According to HSE06 on r2SCAN geometries, an O vacancy (charge +1; the missing O was bonded to 3 In; nearest metals In at 2.0 Å, In at 2.1 Å, In at 2.9 Å, In at 3.2 Å and In at 3.7 Å) in amorphous indium zinc oxide with an atomic In:Zn ratio of 2:1 (remark: not checked against measurements; a learned potential made the glass; it may ionize in a larger cell; this form is never the stable one in HSE06) has an In, Ga and H hyperfine-induced ESR width (SD of the full spectrum about its centre) of 434.7 mT, an rms width of the whole ESR spectrum from In, Ga and H hyperfine coupling with the dominant nucleus omitted of 54.0 mT and a spin delocalization (participation ratio, fraction of the ~170-atom cell) of 0.047.
According to LAK on r2SCAN geometries, interstitial H (charge 0; with a neutral H atom or a hole on O) in low-density a-InGaZnO4 model with ρ = 5.24 g·cm⁻³ (remark: not checked against measurements; a learned potential made the glass; such forms are almost never the stable ones; some sites ionize in HSE06) has a square root of the second central moment of the full In, Ga and H EPR hyperfine pattern (mean over 7 sites) of 20.9 mT, a standard deviation σ of the entire electron paramagnetic resonance spectrum due to indium, gallium and hydrogen hyperfine splittings, smallest of 7 sites of 14.7 mT, an rms width of the whole ESR spectrum from In, Ga and H hyperfine splittings (largest of 7 sites) of 34.9 mT and a 1σ variation in the total rms hyperfine broadening of the ESR spectrum by In, Ga and H nuclei over 7 sites of 6.5 mT.